Simulation summary

crystal, space group, case, method, remark, ΔE_sub [eV]
tetragonal Sc₂Pt₄AlSi₃, "P-4m2, No. 115", "Ge replacing Si (8-fold site), 1/12 substitution", GGA-PBEsol, -, 0.49
monoclinic NbTe₄, "C2/c, No. 15", "Pd replacing Nb, 1/6 substitution", vdW-DF3-opt1, doubtful, 2.20
cubic W₃Ni₂N, "P4₁32, No. 213", "O replacing N, 1/4 substitution", GGA-PBEsol, -, -0.18
rhombohedral VAl₂B₂O₇, "R32, No. 155", "Hf replacing vanadium, 1/4 substitution", r²SCAN, -, 1.73
Ga2BAs2Sb, Cm, "C substituting for B, 1 in 5", GAM, -, 2.47
hexagonal WRh₃, "P6₃/mmc, No. 194", "Hf replacing W, 1/6 substitution", HSE, -, -2.37
monoclinic ScSbO₄, "C2/c, No. 15", "Se replacing O (next to 2 Sb and 1 Sc), 1/16 substitution", LDA, doubtful: it includes the strain energy of another functional's geometry, 5.33
orthorhombic MgB₄, "Pnma, No. 62", "Pd replacing Mg, 1/8 substitution", LDA, doubtful: it includes the strain energy of another functional's geometry, 2.07
monoclinic Ca₂Pd₂Ag, "C2/m, No. 12", "Cu replacing Ag, 1/6 substitution", vdW-DF2, doubtful: it includes the strain energy of another functional's geometry, 0.12
cubic PuPt₂, "Fd-3m, No. 227", "W replacing Pu, 1/8 substitution", LDA, doubtful: it includes the strain energy of another functional's geometry, 4.00
triclinic Ba₂LaRuO₆, "P-1, No. 2", "Lu replacing Ba, 1/6 substitution", r²SCAN+rVV10, not the ground state; doubtful: it includes the strain energy of another functional's geometry, -0.22
trigonal Sr₃Mg₂Cu₂As₄, "P-3m1, No. 164", "Ca replacing Mg, 1/8 substitution", PET-OMat-S (machine-learned potential), -, -0.08
monoclinic ordered Ba₀.₇₅Ca₀.₂₅, "C2/m, No. 12", "La replacing Ca, 1/8 substitution", HSE, -, 0.78
YNi3AuB, P-31m, "Ga substituting for B, 1 in 6", optB88-vdW, doubtful: it includes the strain energy of another functional's geometry, 1.72
triclinic FeCl₃, "P1, No. 1", "Zn replacing Fe (site 1 of 2), 1/8 substitution", rVV10, -, 0.31
Mg2Ga, P31c, "Cd substituting for Ga (site 1 of 2), 1 in 18", PET-OMat-S (machine-learned potential), doubtful, 0.19
tetragonal RuPtNi₂Al₄, "P4/mmm, No. 123", "Cu replacing Pt, 1/4 substitution", r²SCAN+SOC, doubtful: it includes the strain energy of another functional's geometry, 1.70
Ti2NbAl3, Cmmm, "Zn substituting for Al (next to 4 Al, 2 Nb and 6 Ti), 1 in 18", LDA, doubtful: it includes the strain energy of another functional's geometry, 0.41
tetragonal SrScSb, "I4/mmm, No. 139", "Zr replacing Sc, 1/10 substitution", r²SCAN, "doubtful: the cells may be in different spin or electronic states, so their differences needn't come from the stated change", 0.41
beta-ZnMoO₄, -, "Se replacing Mo, 1/4 substitution", r²SCAN+rVV10, -, 6.56
tetragonal CaFeCoC₂, "I-4m2, No. 119", "Zr replacing Ca, 1/5 substitution", r²SCAN+SOC, -, 0.75
Co3Cu2, Cm, "Au substituting for Cu (next to 10 Co and 2 Cu), 1 in 12", HSE, doubtful: it includes the strain energy of another functional's geometry, -0.48
stannite Cu₂CdSnS₄, "I-42m, No. 121", "Pt replacing Cd, 1/4 substitution", LDA, doubtful: it includes the strain energy of another functional's geometry, 1.68
high-pressure clinoenstatite (MgSiO₃), -, "Ag replacing Si, 1/8 substitution", r²SCAN, -, 11.78